Computed values

Crystal, Space group, Case, Method, Remark, Result
Sr3HfTiO7, I4mm, -1.2% biaxial strain in the (001) plane, SevenNet-l3i5+D3(BJ) (machine-learned potential), -, "energy relative to the unstrained cell 3.848 meV/atom; mean in-plane stress, positive in tension -3.794 GPa"
Mg2AuAg, Fm-3m, "+3% biaxial strain in the (111) plane, other dimensions held", EAM (force field), -, "energy relative to the unstrained cell 20.39 meV/atom; mean in-plane stress, positive in tension 5.146 GPa"
Ge9Si7, Pm, +1.2% biaxial strain in the (100) plane, CHGNet 0.3.0 (machine-learned potential), -, "energy relative to the unstrained cell 1.054 meV/atom; mean in-plane stress, positive in tension 0.611 GPa"
Hf2TiVO8, Cm, +3.6% biaxial strain in the (001) plane, GGA-PBEsol, doubtful, energy relative to the unstrained cell 24.37 meV/atom
CoPdF4, Cmmm, +1.5% biaxial strain in the (001) plane, CHGNet 0.3.0 (machine-learned potential), -, "energy relative to the unstrained cell 1.279 meV/atom; mean in-plane stress, positive in tension 0.985 GPa"
GeSi2O6, C2, +3% uniaxial strain along [100], r²SCAN, -, "energy relative to the unstrained cell 2.348 meV/atom; uniaxial stress, positive in tension 1.951 GPa"
W2Mo2Se7Te, Pm, +1% biaxial strain in the (001) plane, PBE+D3(BJ), -, "energy relative to the unstrained cell 2.562 meV/atom; mean in-plane stress, positive in tension 2.073 GPa"
Bi4S3Te3, R3m, +3% biaxial strain in the (001) plane, PBE+D3(BJ), -, "energy relative to the unstrained cell 12.41 meV/atom; mean in-plane stress, positive in tension 2.208 GPa"
Cu3Au-type PdCu3, -, -4.5% biaxial strain in the (001) plane, MEAM (force field), -, "energy relative to the unstrained cell 26.07 meV/atom; mean in-plane stress, positive in tension -8.566 GPa"
In3Sb3SeTe8, Cm, +1.6% biaxial strain in the (001) plane, PET-OMat-S+D3(BJ) (machine-learned potential), -, "energy relative to the unstrained cell 2.529 meV/atom; mean in-plane stress, positive in tension 0.812 GPa"
wurtzite AlP, P63mc, +3% uniaxial strain along [1-100], PET-OMat-S+D3(BJ) (machine-learned potential), -, "energy relative to the unstrained cell 6.965 meV/atom; uniaxial stress, positive in tension 3.775 GPa"
MgGeN2, P3m1, "-2.25% biaxial strain in the (0001) plane, other dimensions held", LDA, -, "energy relative to the unstrained cell 14.07 meV/atom; mean in-plane stress, positive in tension -9.148 GPa"
MgZn3Cd2O6, Cm, "+2% biaxial strain in the (100) plane, other dimensions held", GGA-PBE, doubtful, energy relative to the unstrained cell 7.528 meV/atom
MgCdSSe, R3m, "+2.4% uniaxial strain along [0001], other dimensions held", GGA-PBEsol, -, "energy relative to the unstrained cell 3.543 meV/atom; uniaxial stress, positive in tension 2.030 GPa"
TaAs, I41md, -0.75% biaxial strain in the (001) plane, GGA-PBE, -, "energy relative to the unstrained cell 1.883 meV/atom; mean in-plane stress, positive in tension -2.257 GPa"
VFeN2, P-4m2, "-3% uniaxial strain along [100], other dimensions held", GGA-PBEsol, doubtful, energy relative to the unstrained cell 10.21 meV/atom